formula; space group; system; measured; functional; result
copper(II) oxide; P4_2/mmc, no. 131; -; CuO (tenorite, C2/c): density = 6.4 g/cm³; r2SCAN+U; "mass density 6.11 g/cm³; energy relative to the most stable decomposition products 9 meV/atom"
IrReB; P6_3mc, no. 186; -; -; r2SCAN, with independent particles; "film k at 193 nm 2.17; Re(ñ) of the film at 193 nm 1.64; thickness for OD 3 at 193 nm 50 nm"
HfCuTlTe3; Pnma, no. 62; -; -; r2SCAN+rVV10; E_f -0.62 eV atom⁻¹
ReTiO4; P2/c, no. 13; -; -; r2SCAN+rVV10; "mass density 7.95 g/cm³; energy relative to the most stable decomposition products 96 meV/atom; E_coh per atom 6.49 eV atom⁻¹"
RuTa2H; Immm, no. 71; -; -; rev-vdW-DF2; "mass density 14.83 g/cm³; D(E_F) 0.411 per eV per atom"
(110) ZB indium(III) phosphide surface; -; -; surface energy = 0.86 J/m² ((110) face, fracture surface energy); r2SCAN; E_surf 0.72 J/m²
Cd4MgS5; I-4, no. 82; -; -; DD-r2SCANH with spin-orbit coupling; theoretical band-gap energy 3.19 eV
Ti4VC4; C2/m; -; -; r2SCAN; "mass density 4.91 g/cm³; E_coh per atom 6.87 eV atom⁻¹; D(E_F) 0.332 per eV per atom"
yttrium aluminum monoclinic; P2_1/c, no. 14; temperature: 300; -; Boltzmann equation in PET-MAD, on a structure that the potential relaxed and DFT didn't; "coherence fraction κ_C/κ_L at 300 K (MLIP, BTE) 31.18 %; τ_4ph⁻¹/τ_tot⁻¹ for heat-carrying phonons at T = 300 K (machine-learned potential, Boltzmann equation) 4.6 %; phonon MFP at 50% of cumulative κ_L at 300 K from the Boltzmann transport equation with an MLIP 24.2 nm; κ_L along a at 300 K (MLIP, BTE) 2.80 W m-1 K-1; MLIP-based phonon thermal conductivity in the b direction at 300 K from Boltzmann transport theory 2.03 W m-1 K-1; c-axis κ_lat at 300 K from Boltzmann transport with a machine-learned force field 2.11 W m-1 K-1"
MgGaAlO4; Imma; -; -; HSE06; theoretical band-gap energy 5.35 eV
Au2BaSiSe4; I222, no. 23; -; -; r2SCAN+rVV10; "G 11 GPa; Young modulus 30 GPa"
K3TaNb2O6(BO3)2; Cm; -; -; r2SCAN; "mass density 4.39 g/cm³; energy relative to the most stable decomposition products 0 meV/atom; E_coh per atom 6.28 eV atom⁻¹"
Sn2CuS4; Fd-3m, no. 227; -; -; r2SCAN+rVV10; "G 23 GPa; Young modulus 63 GPa"
Nb2Bi4CaO11Te; Pmc2_1, no. 26; -; -; r2SCANh; E_f -2.07 eV atom⁻¹
(211) SnAlPt6 surface; Fm-3m, no. 225; -; -; r2SCAN; E_surf 1.80 J/m²
BiNbO4; P2/c; -; -; r2SCAN+rVV10; E_f -2.35 eV atom⁻¹